We ran r2SCAN with half a core hole on an O atom (neighbours Zn at 1.82 Å (which has 3 O), Ga at 1.88 Å (4 O), Zn at 1.90 Å (4 O); 2.99 Å from the defect) at an O vacancy (charge 0; the missing O was bonded to 2 Ga and 1 Zn; nearest metals Ga at 1.6 Å, Ga at 1.7 Å, Zn at 2.6 Å, Ga at 3.3 Å and Zn at 3.5 Å) in a-InGaZnO4 at a low density of 5.24 g/cm³ (broadening of 1 eV, energy axis shifted so the ZnO peak matches experiment) (remark: not checked against measurements; a learned potential made the glass) and found that its O K-edge σ_abs at peak 1 of 4 is 0.44 Mb, its absolute height of the 2nd of 4 peaks in the oxygen K-edge absorption spectrum is 0.91 Mb, its σ_peak (O K-edge XAS, peak 3 of 4) is 1.17 Mb and its absolute height of the 4th of 4 oxygen K-edge XAS peaks is 0.53 Mb.